Calculated properties

At the DFT-LDA level, a neutral Se vacancy (site 4 of 4) in Ge8S3Se4Te (space group Pm) (32-atom cell, from the pure elements) (remark: doubtful: it includes the strain energy of another functional's geometry) shows a defect formation enthalpy ΔH_f of 2.41 eV.
At the MACE-MPA-0 (machine-learned potential) level, the neutral magnesium vacancy in Mg4AlNbO8 (space group F-43m) (56-site supercell, all Δμ = 0 relative to the elemental phases) shows a defect formation enthalpy ΔH_f of 7.00 eV.
According to TM, a neutral native oxygen interstitial in lacroixite (NaAlPO4F) (48-site supercell, all Δμ = 0 relative to the elemental phases) (remark: doubtful: it includes the strain energy of another functional's geometry) has a defect formation enthalpy ΔH_f of 2.21 eV.
At the HSE06 hybrid DFT level, a neutral native calcium interstitial in CaLa3Te4 (space group Cmmm) (32-site supercell, all Δμ = 0 relative to the elemental phases) (remark: doubtful: it includes the strain energy of another functional's geometry) shows a defect formation enthalpy ΔH_f of 2.96 eV.